Calculated properties

A defect pair of aluminum at the silicon position and aluminum at the silicon position in 3C-silicon carbide [F-43m] (3C polytype, charge -1, spin 1/2, about C2v symmetry, nucleus: Si with 4 C at 1.85 to 1.89 Å, 3.57 Å from the atom with the most spin, mean of 4 alike) was studied in hybrid DFT (HSE06) (remark: the isotropic part lacks core polarization), where its weakest principal silicon-29 hyperfine coupling equals 7.48 MHz, its median-magnitude eigenvalue of A(²⁹Si) equals 7.87 MHz and its ²⁹Si principal hyperfine coupling constant of largest magnitude equals 8.20 MHz.